{"formula": "TiTaCo2", "sg": "#123", "case": "(110) facet, 4.0 Å thin film", "xc": "LDA", "remark": "doubtful: it includes the strain energy of another functional's geometry", "surface energy per unit area [J/m^2]": 2.74}
{"formula": "Rb2HgGeSe4", "sg": "#82", "xc": "GGA-PBEsol", "formation energy from the elements [eV/atom]": -0.68}
{"formula": "Cu4TlS3", "sg": "#123", "case": "neutral S antisite on the Tl site, cell size N_atoms = 32", "xc": "HSE", "electronic DOS in a window of about ±0.4 eV centered on the Fermi energy [states/eV per atom]": 0.400}
{"formula": "celestine (SrSO4)", "xc": "HSEsol", "computed VBM–CBM gap [eV]": 7.86}